Simulation summary

When the reaction InCH3(g) + H* → InH(CH3)* (insertion in a surface bond) at a surface N atom on H-terminated GaN(000-1) (H coverage of 3/4 monolayer, surface supercell of 1.05 nm²) is calculated with r2SCAN+rVV10, the In-N distance at the transition state (a bond that the reaction forms) is 3.33 Å, the In-H distance at the transition state (a bond that the reaction forms) is 1.81 Å, the N-H distance at the transition state (a bond that the reaction breaks) is 1.82 Å and the lower bound on the transition state's imaginary frequency is 615 cm-1.